{"formula": "the aqueous equilibrium [Ni(H2O)6]²⁺ + C6H6NO6³⁻ ⇌ [Ni(C6H6NO6)(H2O)2]⁻ + 4 H2O", "case": "ligand, in any protonation state: nitrilotriacetate", "xc": "ωB97M-V/SMD//B3LYP-D4 with no outer waters", "remark": "this method missed its lab check; the method's mean absolute error on like measurements is 8.1 log units", "log10 of the complex formation constant at 25 °C": 32.1, "standard reaction Gibbs energy at 25 °C [kJ mol⁻¹]": -183.2}
{"formula": "ScAl7N8", "sg": "Cm", "case": "O on N's site, an ordered alloy, on the 2a site with 3 Al + 1 Sc neighbours at a mean 1.92 Å, with the pure elements as reservoirs", "xc": "HSE", "remark": "a lower state may be missing; not checked against measurements", "formation energy for EF in the middle of the band gap [eV]": -2.71, "most stable charge state with the Fermi level at midgap [e]": 1, "formation energy at the VBM for charge state +1 [eV]": -5.40, "formation energy at the VBM for charge state 0 [eV]": -0.61, "formation energy at the VBM for charge state -1 [eV]": 4.41}
{"formula": "beta-gallium oxide", "case": "complex formed by a gallium vacancy and substitutional fluorine on the oxygen site, charge -2, on the Ga site with 4 O at 1.84 to 1.87 Å, the Ga site with 4 O at 1.84 to 1.87 Å, the Ga site with 4 O at 1.84 to 1.87 Å and the O site with 3 Ga at 1.84 to 1.94 Å, atom: Ga with 6 O at 1.92 to 2.04 Å, part of the defect", "xc": "HSE06 ΔSCF on r²SCAN geometries", "remark": "such values missed their lab check, which had only other elements", "Ga 2p XPS chemical shift vs. the mean of all gallium sites in the defect-free crystal [eV]": -0.83}
{"formula": "ordered Hf₀.₅Zr₀.₅O₂", "sg": "Pc, #7", "case": "substitutional copper on the hafnium site, polar orthorhombic phase, Hf and Zr in alternate (001) planes, charge 0, spin 3/2, about C1 symmetry, nucleus: O with 1 Cu at 2.03 Å, 1 Hf at 2.36 Å and 1 Zr at 2.37 Å, 2.03 Å from the atom with the most spin", "xc": "DD-PBE0 on HSE06 geometries", "remark": "a lower, rearranged state exists", "¹⁷O isotropic hyperfine coupling constant [MHz]": -29.0, "¹⁷O anisotropic HFCC A_aniso (A∥ = A_iso + 2A_aniso) [MHz]": -39.5, "eQV_zz/h at the ¹⁷O nucleus [MHz]": -13.2, "atomic spin population (Voronoi partitioning) [electrons]": 0.948}
{"formula": "amorphous InGaZnO4 (cooled at 270 K/ps)", "case": "O atom (bonded to 3 In and 1 Ga; 2.69 Å from the defect) at interstitial H (charge -1; as H on metal; nearest metals Ga at 1.7 Å, Zn at 1.8 Å, Zn at 2.6 Å, In at 3.0 Å and Ga at 3.1 Å)", "xc": "r²SCAN", "remark": "such values missed their lab check; a learned potential made the glass; usually not the lowest form at this charge", "C_Q(¹⁷O) [MHz]": 2.76, "ηQ": 0.65}
{"formula": "wurtzite-type Al₀.₇₅Sc₀.₂₅N doped with hafnium on 2.08% of the cation sites and carbon on 2.08% of the anion sites", "case": "σ = 0, single SQS configuration, Al₃₅Sc₁₂HfCN₄₇", "xc": "HSE", "remark": "the same calculation in r2SCAN+rVV10 missed its lab check", "high-frequency dielectric constant perpendicular to the c axis": 4.69, "ε∞ parallel to c": 4.96}
{"formula": "a-In-Ga-O (cation ratio In:Ga = 1:5)", "case": "O atom (bonded to 1 In and 2 Ga; 3.32 Å from the defect) at an O vacancy (charge 0; the missing O was bonded to 3 Ga; nearest metals Ga at 1.5 Å, Ga at 1.8 Å, Ga at 2.1 Å, Ga at 3.2 Å and Ga at 3.5 Å)", "xc": "HSE06 on r²SCAN geometries", "remark": "such values missed their lab check; a learned potential made the glass", "C_Q(¹⁷O) [MHz]": 4.89}
{"formula": "SiC (silicon carbide)", "sg": "P6₃mc, #186", "case": "P substituting for Si at the (0001) single Shockley-type stacking fault, (3,1) in Zhdanov notation,, 4H, Zhdanov sequence running toward the Si face, q = +1, with respect to the same defect at the bulk cubic site on the polar fault's low-energy side", "xc": "HSE06 on r²SCAN geometries (VASP)", "remark": "not checked against measurements; uncertain by about 0.005 eV from the potential step across the fault", "relative energy of the site in a cubic-stacked layer 0.9 Å from the fault centre towards the anion-terminated face [eV]": 0.040, "relative energy of the site with local hexagonal stacking 1.6 Å from the fault midplane on the cation-face side [eV]": 0.120, "relative energy of the site in a cubic-stacked layer 3.5 Å from the fault centre towards the anion-terminated face [eV]": -0.001}
{"formula": "Hf", "sg": "P63/mmc", "case": "slip by 1/3[-1-123] on (11-22)", "xc": "LDA on r²SCAN geometries", "remark": "not checked against measurements", "unstable stacking fault energy γ_usf with relaxation only normal to the slip plane [mJ/m²]": 1225}
{"formula": "pristine Ru(0001)", "case": "reaction [C2H5O]* + Ru(PhEt)(Et-chd) → [C2H5O]Ru(PhEt)* + Et-chd (Ru(PhEt)(Et-chd) = (1-ethyl-1,4-cyclohexadiene)(ethylbenzene)ruthenium) at a full inhibitor layer of ethanol (bound by EtOH → C2H5O* + ½ H2; 5.7 per nm²), less one molecule per cell,, supercell area 1.57 nm², p_gas = 10 Pa", "xc": "transition-state theory on optB88-vdW//r²SCAN+rVV10", "remark": "not checked against measurements; from a constrained structure, not a true saddle; the true top may be higher; with estimated vibrations", "Arrhenius Ea of the reaction from the adsorbed state at 250 °C [eV]": 2.97, "log10 of the first-order rate constant for reaction of the adsorbed species, in s⁻¹, at 250 °C": -15.0, "log10 of the reaction probability at 250 °C": -26.8}
{"formula": "wz-AlN:Ca,Si with 16.7% Ca and 16.7% Si as percentages of all cation sites", "case": "(0001) growth plane, +1% biaxial strain, one quasi-random Al₃₂Ca₈Si₈N₄₈ simulation cell, free of domain walls", "xc": "GGA-PBEsol", "remark": "not checked against measurements", "33 component of the piezoelectric stress tensor e [C/m²]": 1.40, "31 component of the piezoelectric stress tensor e [C/m²]": -0.52, "15 component of the piezoelectric stress tensor e [C/m²]": -0.31, "e31,f [C/m²]": -1.06}
{"formula": "CHCHCC(C)O adsorbed on Ir(211)", "xc": "rev-vdW-DF2", "remark": "this method missed its lab check", "formation energy relative to CH₄(g), H₂O(g) and H₂(g) [eV]": 5.43}